Computed values

With r2SCAN, we obtain for an O atom (bonded to 1 In, 1 Ga and 1 Zn; to 1 In, 2 Ga and 1 Zn without the defect; 3.31 Å from the defect) at interstitial H (charge +1; as a hydroxyl; nearest metals In at 2.6 Å, In at 2.6 Å, Zn at 3.7 Å, Zn at 3.7 Å and Zn at 3.8 Å) in low-density a-InGaZnO4 (ρ = 4.75 g/cm³) (remark: such values missed their lab check; a learned potential made the glass; the sign means little, as η is near 1) a ¹⁷O NMR quadrupolar coupling parameter C_Q of -5.58 MHz and a η (EFG) of 0.98.